Ti4Ta7Mn [P4/mmm] | PBEsol | computed energy band gap 0.00 eV